First-principles data

## reaction of Si(OH)3-N(SiH3)2 (cluster model of silicon nitride) with H2O2 in water that cleaves the Si-N bond of the cluster while leaving the O-O bond of H2O2 intact, with 3 extra explicit water molecules and 1 M etchant, via an associative route
ωB97M-V/SMD//B3LYP-D4 results
remark: this method missed its lab check; ωB97M-V's Si-N barriers are far below those from measured etch rates
gas-phase electronic part of the Gibbs energy barrier at 25 °C: -33.7 kJ/mol
continuum solvation part of the Gibbs energy barrier at 25 °C: 66.8 kJ/mol
zero-point part of the Gibbs energy barrier at 25 °C: 7.0 kJ/mol
thermal enthalpy part of the Gibbs energy barrier at 25 °C: -6.7 kJ/mol
entropic (-TΔS) part of the Gibbs energy barrier at 25 °C: 68.7 kJ/mol

## aqueous-phase Si-O bond breaking of the silylated oxide or low-k film cluster model Si(C2H5)(CH3)2-OSiH3 by HF, with 3 extra water molecules treated explicitly, 1 mol L⁻¹ etchant, direct pathway involving no adduct
ωB97M-V/SMD//B3LYP-D4 results
remark: this method missed its lab check
gas-phase electronic part of the Gibbs energy barrier at 25 °C: 84.2 kJ/mol
continuum solvation part of the Gibbs energy barrier at 25 °C: -39.0 kJ/mol
zero-point part of the Gibbs energy barrier at 25 °C: 4.3 kJ/mol
thermal enthalpy part of the Gibbs energy barrier at 25 °C: -2.9 kJ/mol
entropic (-TΔS) part of the Gibbs energy barrier at 25 °C: 58.6 kJ/mol

## the aqueous cleavage of the Si-O bond of Si(CH2Cl)(CH3)2-OSiH3 (a cluster model of a silylated oxide or low-k film) by HF with H3O⁺, 3 further explicit waters, etchant at 1 mol/L, its parts already together, direct path with no adduct
ωB97M-V/SMD//B3LYP-D4 results
remark: this method missed its lab check
gas-phase electronic part of the Gibbs energy barrier at 25 °C: -7.0 kJ/mol
continuum solvation part of the Gibbs energy barrier at 25 °C: 27.4 kJ/mol
zero-point part of the Gibbs energy barrier at 25 °C: 6.0 kJ/mol
thermal enthalpy part of the Gibbs energy barrier at 25 °C: 0.2 kJ/mol
entropic (-TΔS) part of the Gibbs energy barrier at 25 °C: 55.0 kJ/mol

## aqueous cleavage of the Si-O bond of Si(OH)2-O in the ring Si(OH)2O(SiH2O)4 (a cluster model of SiO2) by HF with H3PO4, explicit solvation by 3 extra waters, 1 molar etchant in preassociated form, associative channel
ωB97M-V/SMD//B3LYP-D4 results
remark: this method missed its lab check
gas-phase electronic part of the Gibbs energy barrier at 25 °C: -54.5 kJ/mol
continuum solvation part of the Gibbs energy barrier at 25 °C: 32.8 kJ/mol
zero-point part of the Gibbs energy barrier at 25 °C: 3.7 kJ/mol
thermal enthalpy part of the Gibbs energy barrier at 25 °C: -2.0 kJ/mol
entropic (-TΔS) part of the Gibbs energy barrier at 25 °C: 64.4 kJ/mol

## the aqueous cleavage of the Si-N bond of Si(NHSiH3)2(OH)-NHSiH3 (a cluster model of silicon nitride) by H2O2 (keeping its O-O bond), 3 further explicit waters, etchant at 1 mol/L, associative path
ωB97M-V/SMD//B3LYP-D4 results
remark: this method missed its lab check; ωB97M-V's Si-N barriers are far below those from measured etch rates
gas-phase electronic part of the Gibbs energy barrier at 25 °C: -31.4 kJ/mol
continuum solvation part of the Gibbs energy barrier at 25 °C: 56.5 kJ/mol
zero-point part of the Gibbs energy barrier at 25 °C: 11.0 kJ/mol
thermal enthalpy part of the Gibbs energy barrier at 25 °C: -4.2 kJ/mol
entropic (-TΔS) part of the Gibbs energy barrier at 25 °C: 63.2 kJ/mol

## H3PO4-mediated Ti–O bond scission in the TiO2 model cluster TiF3-OTi(OH)3 in water, 3 additional explicit H₂O, etchant at 1 mol L⁻¹, path starting with binding of the new group at the metal center
ωB97M-V/SMD//B3LYP-D4 results
remark: this method missed its lab check; the metal has fewer neighbors than in many solids, so may react far more easily than its film; the metal may hold too few waters; ωB97M-V's barriers on metals are below measured ones; forms with a further bridge, which can be much lower, were left out
gas-phase electronic part of the Gibbs energy barrier at 25 °C: -57.5 kJ/mol
continuum solvation part of the Gibbs energy barrier at 25 °C: 106.4 kJ/mol
zero-point part of the Gibbs energy barrier at 25 °C: -1.8 kJ/mol
thermal enthalpy part of the Gibbs energy barrier at 25 °C: -3.4 kJ/mol
entropic (-TΔS) part of the Gibbs energy barrier at 25 °C: 6.6 kJ/mol

## aqueous Si-O scission with HF2⁻ as the etching species (Si(OSiH3)(OH)2-OSiH3 cluster for SiO2), 1 extra explicit H2O, 1 M etchant, associative mechanism
ωB97M-V/SMD//B3LYP-D4 results
remark: this method missed its lab check; with so few waters the barrier may be far off
gas-phase electronic part of the Gibbs energy barrier at 25 °C: -120.2 kJ/mol
continuum solvation part of the Gibbs energy barrier at 25 °C: 92.4 kJ/mol
zero-point part of the Gibbs energy barrier at 25 °C: 12.2 kJ/mol
thermal enthalpy part of the Gibbs energy barrier at 25 °C: -1.2 kJ/mol
entropic (-TΔS) part of the Gibbs energy barrier at 25 °C: 55.0 kJ/mol

## the aqueous cleavage of the In-P bond of In(OH)2(H2O)-PH2 (a cluster model of InP) by water, 4 further explicit waters, in pure water, hydrolysis
ωB97M-V/SMD//B3LYP-D4 results
remark: this method missed its lab check; the metal has fewer neighbors than in many solids, so may react far more easily than its film; the metal may hold too few waters; ωB97M-V's barriers on metals are below measured ones
gas-phase electronic part of the Gibbs energy barrier at 25 °C: 132.0 kJ/mol
continuum solvation part of the Gibbs energy barrier at 25 °C: -21.9 kJ/mol
zero-point part of the Gibbs energy barrier at 25 °C: -13.9 kJ/mol
thermal enthalpy part of the Gibbs energy barrier at 25 °C: -3.2 kJ/mol
entropic (-TΔS) part of the Gibbs energy barrier at 25 °C: 6.7 kJ/mol

## the aqueous oxidation of the Si-C bond of Si(OH)F2-CH2SiH3 (a cluster model of SiC or SiCO) by H2O2, 3 further explicit waters, etchant at 1 mol/L, multistep oxidation
ωB97M-V/SMD//B3LYP-D4 results
remark: this method missed its lab check; probably too high, as this functional overestimates saddles with a long O-O bond
gas-phase electronic part of the Gibbs energy barrier at 25 °C: 41.7 kJ/mol
continuum solvation part of the Gibbs energy barrier at 25 °C: 39.6 kJ/mol
zero-point part of the Gibbs energy barrier at 25 °C: 1.3 kJ/mol
thermal enthalpy part of the Gibbs energy barrier at 25 °C: -0.4 kJ/mol
entropic (-TΔS) part of the Gibbs energy barrier at 25 °C: 53.1 kJ/mol

## H3O⁺-mediated Si–O bond hydrolysis in Si(OSiH3)F2–OSiH3 (SiO2 cluster model) in aqueous solution, with 2 extra explicit water molecules and 1 M etchant, via an associative route
ωB97M-V/SMD//B3LYP-D4 results
remark: this method missed its lab check; a lower path may exist; probably too high, as the hydronium must stay beside the bond
gas-phase electronic part of the Gibbs energy barrier at 25 °C: 23.4 kJ/mol
continuum solvation part of the Gibbs energy barrier at 25 °C: 2.9 kJ/mol
zero-point part of the Gibbs energy barrier at 25 °C: 4.2 kJ/mol
thermal enthalpy part of the Gibbs energy barrier at 25 °C: -1.0 kJ/mol
entropic (-TΔS) part of the Gibbs energy barrier at 25 °C: 54.2 kJ/mol

## F⁻ attack on a Si(OSiH3)F2-OSiH3 cluster representing SiO2 with Si–O bond rupture in aqueous medium, with 2 extra explicit water molecules and 1 M etchant, via an associative route
ωB97M-V/SMD//B3LYP-D4 results
remark: this method missed its lab check
gas-phase electronic part of the Gibbs energy barrier at 25 °C: 107.8 kJ/mol
continuum solvation part of the Gibbs energy barrier at 25 °C: -46.6 kJ/mol
zero-point part of the Gibbs energy barrier at 25 °C: -8.3 kJ/mol
thermal enthalpy part of the Gibbs energy barrier at 25 °C: -7.8 kJ/mol
entropic (-TΔS) part of the Gibbs energy barrier at 25 °C: 19.7 kJ/mol

## the aqueous cleavage of the Si-O bond of Si(OSiH3)(OH)2-OSiH3 (a cluster model of SiO2) by F⁻, 2 further explicit waters, etchant at 1 mol/L, associative path
ωB97M-V/SMD//B3LYP-D4 results
remark: this method missed its lab check
gas-phase electronic part of the Gibbs energy barrier at 25 °C: -126.4 kJ/mol
continuum solvation part of the Gibbs energy barrier at 25 °C: 105.4 kJ/mol
zero-point part of the Gibbs energy barrier at 25 °C: 13.0 kJ/mol
thermal enthalpy part of the Gibbs energy barrier at 25 °C: -5.4 kJ/mol
entropic (-TΔS) part of the Gibbs energy barrier at 25 °C: 64.1 kJ/mol

## splitting of the Si–Si bond of the Si model cluster SiH3-SiH3 on reaction with the NH2O⁻ anion under aqueous conditions, with 3 extra explicit water molecules and 1 M etchant, via an associative route
ωB97M-V/SMD//B3LYP-D4 results
remark: this method missed its lab check
gas-phase electronic part of the Gibbs energy barrier at 25 °C: -50.0 kJ/mol
continuum solvation part of the Gibbs energy barrier at 25 °C: 47.7 kJ/mol
zero-point part of the Gibbs energy barrier at 25 °C: -2.7 kJ/mol
thermal enthalpy part of the Gibbs energy barrier at 25 °C: 2.1 kJ/mol
entropic (-TΔS) part of the Gibbs energy barrier at 25 °C: 41.6 kJ/mol

## the aqueous cleavage of the Ge-O bond of Ge(OH)3-OSiH3 (a cluster model of SiGe's oxide) by OH⁻, 6 further explicit waters, etchant at 1 mol/L, associative path
ωB97M-V/SMD//B3LYP-D4 results
remark: this method missed its lab check
gas-phase electronic part of the Gibbs energy barrier at 25 °C: 31.9 kJ/mol
continuum solvation part of the Gibbs energy barrier at 25 °C: 6.7 kJ/mol
zero-point part of the Gibbs energy barrier at 25 °C: -4.0 kJ/mol
thermal enthalpy part of the Gibbs energy barrier at 25 °C: -0.4 kJ/mol
entropic (-TΔS) part of the Gibbs energy barrier at 25 °C: -1.4 kJ/mol

## the aqueous cleavage of the Sn-O bond of Sn(OH)3-OSn(OH)2CH3 (a cluster model of a tin-oxo resist) by HF with H3O⁺, 3 further explicit waters, etchant at 1 mol/L, its parts already together, a path on which the metal first binds the new group
ωB97M-V/SMD//B3LYP-D4 results
remark: this method missed its lab check; the metal has fewer neighbors than in many solids, so may react far more easily than its film; the metal may hold too few waters; ωB97M-V's barriers on metals are below measured ones; forms with a further bridge, which can be much lower, were left out
gas-phase electronic part of the Gibbs energy barrier at 25 °C: -2.8 kJ/mol
continuum solvation part of the Gibbs energy barrier at 25 °C: 46.1 kJ/mol
zero-point part of the Gibbs energy barrier at 25 °C: 2.7 kJ/mol
thermal enthalpy part of the Gibbs energy barrier at 25 °C: -3.6 kJ/mol
entropic (-TΔS) part of the Gibbs energy barrier at 25 °C: 5.9 kJ/mol

## H3PO4-mediated Si–O bond scission in the SiO2 model cluster Si(OH)2F-OSi(OH)3 in water, with 6 extra explicit water molecules and 1 M etchant, via an associative route
ωB97M-V/SMD//B3LYP-D4 results
remark: this method missed its lab check
gas-phase electronic part of the Gibbs energy barrier at 25 °C: -48.8 kJ/mol
continuum solvation part of the Gibbs energy barrier at 25 °C: 16.9 kJ/mol
zero-point part of the Gibbs energy barrier at 25 °C: 17.5 kJ/mol
thermal enthalpy part of the Gibbs energy barrier at 25 °C: -10.1 kJ/mol
entropic (-TΔS) part of the Gibbs energy barrier at 25 °C: 82.0 kJ/mol